DFT results

With DFT (r2SCAN), we obtain for Ca2GaGeN (space group P21/m) a bulk elastic modulus of 59 GPa. Calculations on BiMgVO5 (space group P2_1/c, monoclinic) with r2SCAN+U yield a shear modulus of 44 GPa and a Young modulus of 111 GPa. With DFT (r2SCAN), we obtain for the (103) surface of yttrium(III) telluride (space group Fddd, orthorhombic) a surface energy σ of 0.39 J/m2. With DFT-PBEsol, we obtain for TaAu4 (space group I4/mmm) a total magnetic moment per atom of 0.00 μ_B/atom. With DFT (r2SCAN), we obtain for the (131) surface of Dy4HgS2 (space group Cmcm) a surface energy σ of 1.05 J/m2. With r2SCAN+DMFT on the frontier bands at 600 K, paramagnetic, we obtain for Zr15VO32 (space group P1) a frontier-band DMFT gap in the paramagnetic phase of 2.69 eV and a long-lived μ_loc (DMFT, frontier bands) of 1 Bohr magnetons. Calculations on YFe2Al (space group Pmma, orthorhombic) with DFT (r2SCAN) yield an enthalpy of formation of -0.24 eV atom⁻¹. Calculations on Ba2HgS3 (space group Pnma, orthorhombic) with DFT (r2SCAN) yield a decomposition energy for release of solid S of 0.68 eV per S atom and a first-step mass loss due to S release of 5.6 %. Calculations on Be4SbO7 (space group F-43m, cubic) with the RPA on formation and cohesion (on r2SCAN's orbitals) yield a cohesive energy in the random-phase approximation of 5.10 eV atom⁻¹ and an ACFDT-RPA formation energy of -2.38 eV atom⁻¹. With DFT-PBEsol, we obtain for Fe13Ge2 (space group P-1, triclinic) a bulk elastic modulus of 198 GPa. Calculations on TlAgHgSe3 (space group Cm, monoclinic) with r2SCAN+rVV10 yield a total magnetic moment per atom of 0.00 μ_B/atom. With DFT (r2SCAN), we obtain for Na4P2S6 (space group C2/m) a bulk elastic modulus of 24 GPa. With DFT (r2SCAN), we obtain for the (100) surface of MoZnAl2 (space group I4/mmm, tetragonal) a WF of 4.38 eV. Calculations on the (100) surface of MnCoSi2 (space group P2_1, monoclinic) with DFT (r2SCAN) yield a surface energy σ of 1.86 J/m2. Calculations on Cs3OBr (space group Pm-3m) with DFT (r2SCAN) yield an atomic volume of 38.6 Å^3/atom. With DFT (r2SCAN), we obtain for Ca2Pt2Ge (space group C2/c, monoclinic) a bulk elastic modulus of 85 GPa.